A free-standing (111) nanofilm (thickness 3.11 nm) of Ir (#225) (thickness: 14 atomic layers, adsorbate: F (ordered, top side only), coverage: 7.8 atoms/nm²) was studied in r2SCAN (remark: not checked against measurements), where its E_ads per F atom (vs. ½ F2, negative = exothermic, ZPE excluded) equals -2.47 eV.